Simulation summary

An In atom (bonded to 5 O; 2.84 Å from the defect) at interstitial H (charge +1; as a hydroxyl; nearest metals In at 2.4 Å, In at 2.7 Å, In at 2.7 Å, In at 2.8 Å and In at 2.8 Å) in amorphous In2O3 was studied in LAK on r²SCAN geometries (remark: such values missed their lab check, which had only other elements; a learned potential made the glass), where its ¹¹⁵In NMR quadrupolar coupling parameter C_Q equals 182 MHz.

An In atom (bonded to 5 O; 3.61 Å from the defect) at an O vacancy (charge +2; the missing O was bonded to 2 In and 1 Ga; nearest metals Ga at 2.0 Å, In at 2.0 Å, In at 2.5 Å, In at 3.4 Å and In at 3.4 Å) in amorphous In-Ga oxide (In:Ga = 2:1) was studied in r²SCAN (remark: such values missed their lab check, which had only other elements; a learned potential made the glass), where its ¹¹⁵In NMR quadrupolar coupling parameter C_Q equals -154 MHz and its quadrupolar asymmetry parameter η_Q equals 0.42.

Within LAK on r²SCAN geometries, an In atom (bonded to 6 O; 3.88 Å from the defect) at interstitial H (charge -1; as H on metal; nearest metals In at 1.7 Å, In at 2.0 Å, In at 3.1 Å, In at 3.5 Å and Ga at 3.7 Å) in amorphous oxide with a metal composition of In:Ga:Zn = 10:1:1 (remark: such values missed their lab check, which had only other elements; a learned potential made the glass; usually not the lowest form at this charge) is found to have a ¹¹⁵In NMR quadrupolar coupling parameter C_Q of 175 MHz.

An In atom (bonded to 5 O; 2.68 Å from the defect) at an O vacancy holding two H (charge 0; as one H on metal and a hydroxyl; the missing O was bonded to 3 In; nearest metals In at 2.0 Å, In at 2.2 Å, In at 2.3 Å, Zn at 3.0 Å and In at 3.2 Å) in amorphous InGaZnO4 was studied in HSE06 on r²SCAN geometries (remark: such values missed their lab check, which had only other elements; a learned potential made the glass; includes a lasting rearrangement of the glass), where its ¹¹⁵In NMR quadrupolar coupling parameter C_Q equals 431 MHz.

An In atom (bonded to 5 O; 3.75 Å from the defect) at an O vacancy (charge 0; the missing O was bonded to 2 In and 2 Ga; nearest metals Ga at 1.3 Å, In at 1.9 Å, In at 2.2 Å, Ga at 2.6 Å and Ga at 3.6 Å) in amorphous indium gallium oxide with an atomic In:Ga ratio of 1:1 was studied in LAK on r²SCAN geometries (remark: such values missed their lab check, which had only other elements; a learned potential made the glass), where its ¹¹⁵In NMR quadrupolar coupling parameter C_Q equals 362 MHz.

Within r²SCAN with semicore states, an In atom (bonded to 6 O at 2.12 to 2.40 Å) in amorphous indium zinc oxide with an atomic In:Zn ratio of 5:1 (pristine structure from quench run 7) (remark: such values missed their lab check, which had only other elements; a learned potential made the glass; the sign means little, as η is near 1) is found to have a ¹¹⁵In NMR quadrupolar coupling parameter C_Q of 246 MHz.

An In atom (bonded to 4 O and 1 H; to 5 O without the defect; 1.90 Å from the defect) at an O vacancy with one H 4.2 Å away (charge -1; as H on metal; the missing O was bonded to 2 In and 2 Zn; the metals nearest to the vacant site are In at 1.6 Å, Zn at 2.0 Å, Zn at 2.5 Å, In at 3.1 Å and Zn at 3.3 Å) in amorphous indium zinc oxide with an atomic In:Zn ratio of 1:2 was studied in LAK on r²SCAN geometries (remark: such values missed their lab check, which had only other elements; a learned potential made the glass; it may ionize in a larger cell; metals trap two of the electrons, and in HSE06 such forms are almost never as stable as charge +1), where its ¹¹⁵In NMR quadrupolar coupling parameter C_Q equals -163 MHz.

Within r²SCAN, an In atom (bonded to 6 O; 3.59 Å from the defect) at interstitial H (charge -1; as H on metal; nearest metals Zn at 1.6 Å, In at 1.9 Å, Zn at 2.4 Å, Zn at 3.1 Å and Zn at 3.4 Å) in amorphous indium zinc oxide with an atomic In:Zn ratio of 1:3 (remark: such values missed their lab check, which had only other elements; a learned potential made the glass; usually not the lowest form at this charge) is found to have a ¹¹⁵In NMR quadrupolar coupling parameter C_Q of 77 MHz and a quadrupolar asymmetry parameter η_Q of 0.53.

Within LAK on r²SCAN geometries, an In atom (bonded to 5 O; to 4 O without the defect; 2.74 Å from the defect) at an O vacancy (charge +2; the missing O was bonded to 3 In; nearest metals In at 2.2 Å, In at 2.4 Å, In at 2.7 Å, Ga at 2.8 Å and Zn at 3.3 Å) in amorphous In-Ga-Zn oxide (In:Ga:Zn = 2:3:1) (remark: such values missed their lab check, which had only other elements; a learned potential made the glass) is found to have a ¹¹⁵In NMR quadrupolar coupling parameter C_Q of -259 MHz.

Within HSE06 on r²SCAN geometries, an In atom (bonded to 5 O; 3.86 Å from the defect) at an O vacancy (charge 0; the missing O was bonded to 1 In and 2 Zn; nearest metals Zn at 1.7 Å, In at 1.8 Å, Zn at 2.4 Å, In at 3.5 Å and In at 3.5 Å) in amorphous In-Zn oxide (In:Zn = 2:1) (remark: such values missed their lab check, which had only other elements; a learned potential made the glass; includes a lasting rearrangement of the glass) is found to have a ¹¹⁵In NMR quadrupolar coupling parameter C_Q of 324 MHz.

An In atom (bonded to 6 O; 2.80 Å from the defect) at interstitial H (charge +1; as a hydroxyl; nearest metals In at 2.7 Å, Zn at 2.7 Å, Zn at 2.8 Å, In at 2.8 Å and In at 2.9 Å) in amorphous oxide with a metal composition of In:Ga:Zn = 4:1:1 was studied in LAK on r²SCAN geometries (remark: such values missed their lab check, which had only other elements; a learned potential made the glass), where its ¹¹⁵In NMR quadrupolar coupling parameter C_Q equals 167 MHz.

An In atom (neighbours O at 2.10, 2.12, 2.20 and 2.28 Å; H at 1.79 Å; nearest metal Ga at 3.15 Å; 1.79 Å from the defect) at an O vacancy holding one H (charge -1; as H on metal; the missing O was bonded to 2 In and 2 Zn; nearest metals Zn at 1.7 Å, In at 1.8 Å, Zn at 2.0 Å, In at 2.4 Å and In at 3.5 Å) in amorphous oxide with a metal composition of In:Ga:Zn = 2:1:3 was studied in LAK on r²SCAN geometries (remark: such values missed their lab check, which had only other elements; a learned potential made the glass; it may ionize in a larger cell; metals trap two of the electrons, and in HSE06 such forms are almost never as stable as charge +1), where its ¹¹⁵In NMR quadrupolar coupling parameter C_Q equals -150 MHz and its quadrupolar asymmetry parameter η_Q equals 0.39.

Within LAK on r²SCAN geometries, an In atom (bonded to 6 O at 2.07 to 2.52 Å) in amorphous indium gallium oxide with an atomic In:Ga ratio of 3:1 (pristine structure from quench run 7) (remark: such values missed their lab check, which had only other elements; a learned potential made the glass) is found to have a ¹¹⁵In NMR quadrupolar coupling parameter C_Q of -164 MHz.

An In atom (bonded to 5 O; 3.56 Å from the defect) at an O vacancy holding one H (charge -1; as H on metal; the missing O was bonded to 1 Ga and 3 Zn; nearest metals Zn at 1.7 Å, Ga at 2.1 Å, Zn at 2.5 Å, Zn at 2.8 Å and In at 2.8 Å) in amorphous In-Ga-Zn oxide (In:Ga:Zn = 2:1:2) was studied in LAK on r²SCAN geometries (remark: such values missed their lab check, which had only other elements; a learned potential made the glass; it may ionize in a larger cell; metals trap two of the electrons, and in HSE06 such forms are almost never as stable as charge +1; the sign means little, as η is near 1), where its ¹¹⁵In NMR quadrupolar coupling parameter C_Q equals -94 MHz.

An In atom (bonded to 6 O; 3.39 Å from the defect) at interstitial H (charge -1; as H on metal; nearest metals Ga at 1.6 Å, Zn at 1.8 Å, Ga at 2.9 Å, Ga at 3.2 Å and In at 3.4 Å) in amorphous oxide with a metal composition of In:Ga:Zn = 3:2:1 was studied in r²SCAN (remark: such values missed their lab check, which had only other elements; a learned potential made the glass; usually not the lowest form at this charge), where its ¹¹⁵In NMR quadrupolar coupling parameter C_Q equals 143 MHz and its quadrupolar asymmetry parameter η_Q equals 0.73.

Within r²SCAN, an In atom (with a share of the trapped electrons; neighbours O at 2.13, 2.19 and 2.21 Å; nearest metal Ga at 2.80 Å; 4.32 Å from the defect) at interstitial H (charge -1; as a hydroxyl; nearest metals Ga at 2.3 Å, Zn at 2.6 Å, Ga at 2.6 Å, In at 2.8 Å and Zn at 2.9 Å) in amorphous oxide with a metal composition of In:Ga:Zn = 1:4:1 (remark: such values missed their lab check, which had only other elements; a learned potential made the glass; metals trap two of the electrons, and in HSE06 such forms are almost never as stable as charge +1; includes a lasting rearrangement of the glass) is found to have a ¹¹⁵In NMR quadrupolar coupling parameter C_Q of -338 MHz and a quadrupolar asymmetry parameter η_Q of 0.48.